Calculations on BaTa2Se5S (Cm) with HSE (remark: doubtful: the cell and its end members may not have kept one structure) yield a formation energy referenced to the C2/m phases of BaTa2S6 and BaTa2Se6 of 8.998 meV/atom.